Calculated properties

The (10-11) facet of brizziite (sodium antimonate) (thickness t = 18.0 Å) was studied in DFT-r2SCAN, where its E_vac − E_VBM equals 6.6 eV.

Within DFT-PBEsol, neutral interstitial O in β-diniobium nitride (calculated in a cell of 27 atoms) is found to have a DOS within ~0.4 eV of EF of 0.463 states/eV per atom.